Within LDA (VWN), HfSeS (P-3m1) (+1.5% biaxial strain in the (0001) plane) (remark: doubtful: the gap is so narrow that the bands may be inverted) is found to have a harmonic mean of the directional hole effective masses of 0.251 m_0.
AlB2P3 (No. 156) (-0.5% uniaxial strain parallel to [0001]) was studied in GLLB-SC, where its harmonic mean of the directional hole effective masses equals 0.379 m_0.
Within DFT-LDA, ordered Sn0.5Si0.5O2 (No. 187) (remark: doubtful) is found to have a harmonic mean of the directional hole effective masses of 5.194 m_0.
Within GFN1-xTB (tight binding), ordered Sn0.2Si0.8C (No. 156) (+3% uniaxial strain parallel to [11-20]) is found to have a harmonic mean of the directional hole effective masses of 1.070 m_0, a strain energy of 10.80 meV atom⁻¹ and a uniaxial stress (tension positive) of 9.769 GPa.
Within DFT (PBEsol), ordered Sc0.25Ga0.25Al0.5N (No. 8) (-1.5% uniaxial strain parallel to [010]) is found to have a harmonic mean of the directional hole effective masses of 1.251 m_0, a strain energy of 2.138 meV atom⁻¹ and a uniaxial stress (tension positive) of -3.879 GPa.
OsSnSe (Pmn21) was studied in mBJ (remark: doubtful), where its harmonic mean of the directional hole effective masses equals 1.055 m_0.
NaAuF4 (I4/mcm) (+2% biaxial strain in the (110) plane) was studied in DFT (PBE) (remark: doubtful), where its harmonic mean of the directional hole effective masses equals 2.596 m_0.
Within DFT (PBEsol), ZnGaAlO4 (No. 74) ((001)-plane biaxial strain: -0.5%) is found to have a harmonic mean of the directional hole effective masses of 1.536 m_0, a strain energy of 0.466 meV atom⁻¹ and a ⟨σ_∥⟩ (tension positive) of -1.270 GPa.